With PET-OMat-S (machine-learned potential), we obtain for TiHfCN (P4/mmm) a lowest zone-center optical phonon frequency (negative if imaginary) of 224.8 1/cm.

With PET-MAD-S 1.6 (machine-learned potential), we obtain for In2GaN3 (Imm2) a lowest zone-center optical phonon frequency (negative if imaginary) of 107.1 1/cm.

With DFT (PBE), we obtain for Sn2PbSi (P3m1) a lowest zone-center optical phonon frequency (negative if imaginary) of 23.17 1/cm.

With DFT (r2SCAN), we obtain for NiHf2 (Fm-3m) a lowest zone-center optical phonon frequency (negative if imaginary) of 150.0 1/cm.

With GFN1-xTB (tight binding), we obtain for GeSi3 (R3m) (under an applied pressure of 1 GPa) a lowest zone-center optical phonon frequency (negative if imaginary) of 77.11 1/cm.

With PET-MAD-S 1.6+D3(BJ) (machine-learned potential), we obtain for Ca2SrSnF8 (P4mm) a lowest zone-center optical phonon frequency (negative if imaginary) of -113.1 1/cm.

With PBE+D3(BJ), we obtain for CdCl2-type NiCl2 (-1% biaxial strain parallel to (0001)) a lowest zone-center optical phonon frequency (negative if imaginary) of 169.6 1/cm.

With MACE-MPA-0 (machine-learned potential), we obtain for InAsO4 (P3_121) a lowest zone-center optical phonon frequency (negative if imaginary) of 30.26 1/cm.

With GFN1-xTB (tight binding), we obtain for Co3PtSi4 (R3) a lowest zone-center optical phonon frequency (negative if imaginary) of 92.55 1/cm.

Calculations on KNaTa2Se6 (P4/mmm) with DFT (PBEsol) yield a lowest zone-center optical phonon frequency (negative if imaginary) of -36.90 1/cm.

Calculations on cubic Laves phase NaPt2 (under an applied pressure of 2.5 GPa) with DFT (PBEsol) yield a lowest zone-center optical phonon frequency (negative if imaginary) of 72.53 1/cm.

Calculations on cubic perovskite GeTiO3 with SCAN yield a lowest zone-center optical phonon frequency (negative if imaginary) of -239.1 1/cm.